Ga2 Pt1 Y2 (space group #12) | DFT (r2SCAN) | orbital-resolved DOS at E_F for Y 4d (eV⁻¹ per Y atom) 0.52 | orbital-resolved DOS at E_F for Pt 5d (eV⁻¹ per Pt atom) 0.19 | orbital-resolved DOS at E_F for Ga 4s (eV⁻¹ per Ga atom) 0.021 | orbital-resolved DOS at E_F for Ga 4p (eV⁻¹ per Ga atom) 0.38
Ge2 Rh1 Sn3 Y3 (space group #189), 119Sn Mössbauer spectrum | DFT (r2SCAN) | isomer shift at Sn nuclei (CaSnO3 or SnO2 standard) 1.99 mm/s | electric quadrupole splitting at the tin nucleus 1.28 mm/s | zz component of the Sn electric-field-gradient tensor in its principal axis system -15.4 ×10²¹ V/m² | EFG asymmetry (Sn) 0.01